Task: estimate the r2SCAN result for the (1-20) surface of Hf₁₅NbO₃₂ (hafnium niobium oxide) in P1, #1.
Answer: surface energy 1.4 J/m²